When regular germanium-germanium bond near the interface of GeO2 on Ge(001) (1.1 Å into the Ge from interface 1, total charge 0, reaction: Ge-Ge + HF → Ge-F + H-Ge) is calculated with HSE06 + transition-state theory with a kT/h prefactor (remark: one path at one site in one model; not checked against measurements), the lg(k_f/s⁻¹), ZPE-corrected, at 125 °C is -18.9, the lg(k_f/s⁻¹), ZPE-corrected, at 400 °C is -5.7, the log10 of the ZPE-corrected reverse rate constant in s⁻¹ at 125 °C is -2.3 and the log10 of the ZPE-corrected reverse rate constant in s⁻¹ at 400 °C is 4.2.
We ran LC-ωPBE + transition-state theory with a kT/h prefactor on an As dangling bond with one As, one Ga and one In back-bond near the Al2O3/As-terminated In0.5Ga0.5As(001) interface (1.3 Å into the In0.5Ga0.5As from interface 1, the upper As-terminated (001) face of In0.5Ga0.5As against Al2O3, total charge 0, reaction: As• + H2 → As-H + H) (remark: one path at one site in one model; the dangling bond's spin starts on another atom; the released atom ends up bonded, not free; the reactants have a lower arrangement; not checked against measurements) and found that its lg(k_f/s⁻¹), ZPE-corrected, at 125 °C is -1.7 and its lg(k_f/s⁻¹), ZPE-corrected, at 400 °C is 4.5.
We ran r²SCAN + transition-state theory with a kT/h prefactor on three-coordinated Ge defect (2 × Ge, 1 × O neighbors) near the interface of Ge(001) with Al2O3 (0.3 Å into the Ge from interface 2, the lower (001) face of Ge against Al2O3, total charge +1, reaction: Ge-H → bare Ge + H in a nearby bond) (remark: one path at one site in one model; a route with other bond changes is lower; a carrier stays in the bands, so the reacting atoms have another charge; not checked against measurements) and found that its lg(k_f/s⁻¹), ZPE-corrected, at 125 °C is -8.6, its lg(k_f/s⁻¹), ZPE-corrected, at 400 °C is 0.4, its log10 of the ZPE-corrected reverse rate constant in s⁻¹ at 125 °C is 8.9 and its log10 of the ZPE-corrected reverse rate constant in s⁻¹ at 400 °C is 10.8.
We ran r²SCAN+rVV10 + transition-state theory with a kT/h prefactor on a Si dangling bond (backed by two Si and one O) near the interface of SiO2 on Si(001) (1.2 Å into the Si from interface 1, total charge 0, reaction: Si• + H2 → Si-H + H) (remark: one path at one site in one model; the released atom ends up bonded, not free; the same calculation in HSE06 missed its lab check) and found that its lg(k_f/s⁻¹), ZPE-corrected, at 125 °C is 4.0, its lg(k_f/s⁻¹), ZPE-corrected, at 400 °C is 7.9, its log10 of the ZPE-corrected reverse rate constant in s⁻¹ at 125 °C is -0.2 and its log10 of the ZPE-corrected reverse rate constant in s⁻¹ at 400 °C is 5.4.
When a dangling bond on an In atom bonded to two As and one O, close to the interface of In-terminated InAs(001) with HfO2 (0.3 Å into the InAs from interface 1, the upper cation-terminated (001) face of InAs against HfO2, total charge +1, reaction: In-H + H in a bond of the channel → bare In + H2) is calculated with r²SCAN + transition-state theory with a kT/h prefactor (remark: one path at one site in one model; the bonds that change differ from those named; not checked against measurements), the lg(k_f/s⁻¹), ZPE-corrected, at 125 °C is 3.9, the lg(k_f/s⁻¹), ZPE-corrected, at 400 °C is 7.8, the log10 of the ZPE-corrected reverse rate constant in s⁻¹ at 125 °C is 2.0 and the log10 of the ZPE-corrected reverse rate constant in s⁻¹ at 400 °C is 6.7.
When a Si_3≡C• defect near the interface of SiO2 on the polar faces of 4H-SiC (0.8 Å into the 4H-SiC from interface 2, the C face, (000-1), of 4H-SiC against SiO2, total charge 0, reaction: C• + HF → C-F + H) is calculated with r²SCAN+rVV10 + transition-state theory with a kT/h prefactor (remark: one path at one site in one model; not checked against measurements), the lg(k_f/s⁻¹), ZPE-corrected, at 125 °C is -15.6, the lg(k_f/s⁻¹), ZPE-corrected, at 400 °C is -3.7, the log10 of the ZPE-corrected reverse rate constant in s⁻¹ at 125 °C is 1.1 and the log10 of the ZPE-corrected reverse rate constant in s⁻¹ at 400 °C is 6.2.
We ran HSE06 + transition-state theory with a kT/h prefactor on a regular Si-O bond near the interface of amorphous SiO2 on amorphous InGaZnO4 (model 2) (0.8 Å into the amorphous SiO2 from interface 2, total charge 0, reaction: Si-O + H2O → Si-OH + H-O) (remark: one path at one site in one model; an end point may not be fully relaxed; more than one step, with one saddle converged; not checked against measurements) and found that its lg(k_f/s⁻¹), ZPE-corrected, at 125 °C is -1.3 and its lg(k_f/s⁻¹), ZPE-corrected, at 400 °C is 4.7.
We ran HISS + transition-state theory with a kT/h prefactor on near-interfacial V_O in an amorphous Al2O3/InGaZnO4 bilayer, both layers amorphous (1.6 Å into the amorphous InGaZnO4 from interface 2, total charge +2, reaction: H in the O vacancy + H on a nearby anion → the vacancy + H2) (remark: one path at one site in one model; the reactants have a lower arrangement; not checked against measurements) and found that its lg(k_f/s⁻¹), ZPE-corrected, at 125 °C is -3.8 and its lg(k_f/s⁻¹), ZPE-corrected, at 400 °C is 3.2.